Calculated properties

HISS gives a P vacancy near the interface between Al2O3 and In-terminated InP(001) (InP side of interface 1 (upper cation-terminated (001) face, against Al2O3), 8.0 Å deep, coordinated by 4 In) (remark: one site in one model; shallow levels aren't counted) a stable charge state at the VBM of InP of 1 e and a q (E_F at InP CBM) of -1 e.